GGA-PBE run on RhB in P63/mmc, (10-10)-oriented surface, 8.7 Å slab finished: vacuum work function = 4.35 eV